crystal & space group & functional & mean atomic volume [Å3/atom] \\
\hline
MgMn2Pt3 & P4/mmm & r2SCAN & 15 \\